First-principles data

We ran DFT (r2SCAN) on the LaAu$_3$Ge (001) surface (Cm) (terminated by half a plane of Au over La and, on the other side, terminated by half a plane of Au over 2 Au) and found that its mean surface energy is 1.04 J/m² and its mean tensile surface stress averaged over directions is -0.2 N/m.

We ran DFT (r2SCAN) on the (100) surface of Sr(SCN)2 (C2/c) (ending in S over C) and found that its surface energy is 0.18 J/m².

When a missing S atom in LiAgBi$_2$S$_4$ (P2/m) (Wyck. pos. 2m, x/a = 0.24, y/b = 0, z/c = 0.75) is calculated with DD-RSH-CAM (remark: further charges may be stable), the transition level above valence band (+2/0) is 0.52 eV and the transition level below conduction band (+2/0) is 0.70 eV.

We ran r2SCAN with HSE06 band edges on an Al-on-P antisite defect in Ca$_3$AlP$_3$ (Pnma) (4c site at fractional coordinates (0.04, 0.25, 0.35), growth optimized for forming this defect) and found that its formation energy with Fermi level at valence band top (charge +3) is 1.62 eV, its formation energy with Fermi level at valence band top (charge +2) is 1.15 eV, its formation energy with Fermi level at valence band top (charge +1) is 1.47 eV, its formation energy with Fermi level at valence band top (charge 0) is 1.95 eV, its formation energy with Fermi level at valence band top (charge -1) is 2.94 eV and its formation energy with Fermi level at valence band top (charge -2) is 4.62 eV.